DFT results

Calculations on neutral antisite Po on the Sr sublattice (PoSr) in Sr$_{2}$MgPoO$_{6}$ in C2/m (30-atom supercell, elemental reference states) with WC (remark: doubtful: it includes the strain energy of another functional's geometry) yield a formation enthalpy of 4.48 eV.

With r2SCAN+SOC, we obtain for neutral antisite Zn on the Cd sublattice (ZnCd) in MgCdZnSe$_{3}$ in P6$_{3}$mc (36-atom supercell, elemental reference states) (remark: doubtful: it includes the strain energy of another functional's geometry) a formation enthalpy of -0.22 eV.

Calculations on neutral C in an interstitial position (C$_\text{i}$) in YZr$_{2}$Ga$_{9}$ in P4/mmm (24-atom supercell, elemental reference states) with HSE (remark: doubtful: it includes the strain energy of another functional's geometry) yield a formation enthalpy of 2.04 eV.

Calculations on the neutral Cd vacancy (VCd) (site 1 of 2) in PbCd$_{2}$Hg$_{2}$Se$_{5}$ in P1 (30-atom supercell, elemental reference states) with HSE (remark: doubtful: it includes the strain energy of another functional's geometry) yield a formation enthalpy of 2.75 eV.

With HSE06+D3(BJ), we obtain for neutral antisite Se on the S sublattice (SeS) (site 3 of 3) in Hf$_{4}$S$_{3}$Se$_{4}$Te in Pm (24-atom supercell, elemental reference states) (remark: doubtful: it includes the strain energy of another functional's geometry) a formation enthalpy of 0.45 eV.

With LDA, we obtain for neutral interstitial O (O$_\text{i}$) in KSO$_{4}$ in P-1 (24-atom supercell, elemental reference states) (remark: doubtful: it includes the strain energy of another functional's geometry) a formation enthalpy of 0.34 eV.

With r²SCAN, we obtain for the neutral S vacancy (VS) (next to 1 Mg and 3 Zn) in MgCdZn$_{6}$S$_{8}$ in P-42m (32-atom supercell, elemental reference states) a formation enthalpy of 4.16 eV.

Calculations on neutral antisite P on the B sublattice (PB) in Ca$_{3}$BPO$_{3}$ in P6$_{3}$/mmc (48-atom supercell, elemental reference states) with GGA-PBEsol yield a formation enthalpy of 1.76 eV.

With SevenNet-0 (machine-learned potential), we obtain for the neutral Bi vacancy (VBi) in PdNiIn$_{2}$Bi in P3m1 (30-atom supercell, elemental reference states) a formation enthalpy of 0.59 eV.

Calculations on the neutral Nb vacancy (Vac$_\text{Nb}$) (14-fold site) in Ta$_{4}$Nb$_{3}$V in P4/mmm (32-atom supercell, elemental reference states) with MACE-MPA-0 (machine-learned potential) yield a formation enthalpy of 2.75 eV.

Calculations on neutral antisite Ti on the Co sublattice (TiCo) (4-fold site) in inverse spinel cobalt orthotitanate in Imma (28-atom supercell, elemental reference states) with HSE (remark: not the ground state; doubtful: it includes the strain energy of another functional's geometry) yield a formation enthalpy of -2.33 eV.

Calculations on the neutral Co vacancy (VCo) (next to 5 Co, 4 Mo and 3 W) in NbW$_{2}$Mo$_{3}$Co$_{7}$ in R3m (52-atom supercell, elemental reference states) with MACE-MPA-0 (machine-learned potential) yield a formation enthalpy of 2.12 eV.

Calculations on the neutral Pt vacancy (VPt) in Ca$_{3}$YPt$_{4}$ in I4/mmm (32-atom supercell, elemental reference states) with GGA-PBEsol yield a formation enthalpy of 1.39 eV.

With optB86b-vdW, we obtain for the neutral Ca vacancy (VCa) in CaSn$_{2}$S$_{5}$ in Pmmn (32-atom supercell, elemental reference states) (remark: doubtful: it includes the strain energy of another functional's geometry) a formation enthalpy of 6.67 eV.

Calculations on the neutral Zn vacancy (Vac$_\text{Zn}$) in VPd$_{9}$Zn$_{2}$ in P4/mmm (48-atom supercell, elemental reference states) with BEEF-vdW (remark: doubtful: it includes the strain energy of another functional's geometry) yield a formation enthalpy of 2.25 eV.

With r²SCAN, we obtain for neutral antisite W on the Hf sublattice (WHf) (site 2 of 3) in Hf$_{3}$W$_{3}$C$_{4}$Si$_{2}$ in P3m1 (48-atom supercell, elemental reference states) (remark: doubtful: the cells may differ in a second way, such as a distortion that only some of them made, so their differences needn't come from the stated change) a formation enthalpy of 1.56 eV.